compound & symmetry & case & functional & result \\
\hline
TaCu2 & Fd-3m & - & MACE-MPA-0 (machine-learned potential) & longitudinal speed of sound in a polycrystal 4.462 km/s; transverse speed of sound in a polycrystal 2.251 km/s; elastic Debye temperature 314.3 K \\
KIBr$_2$ & P6$_3$/mmc & - & PBEsol & elastic constant C44 -0.02 GPa \\
CuRh$_5$Ni$_4$ & P4/mmm & - & MACE-MPA-0 (machine-learned potential) & volume 12.9 Å³ per atom \\
BeCd$_7$S$_7$Se & R3m & - & SevenNet-l3i5 (machine-learned potential) & bulk modulus 53 GPa \\
YSeF & P63/mmc & on the lattice of YSF & HSE06 & calculated band gap 2.89 eV \\
CoRu$_2$MgC & P4/mmm & - & MS2 & volume 12.1 Å³ per atom \\
Ni$_3$CoSi$_4$ & Pmc2$_1$ & -4.5% (001) biaxial strain & r2SCAN & density of states within about 0.4 eV of the Fermi level 0.268 states/eV per atom; energy relative to the unstrained cell 45.44 meV/atom; mean in-plane stress, positive in tension -14.44 GPa \\
Hf2V3Cu & R-3m & - & GAM & volume 16.2 Å³ per atom \\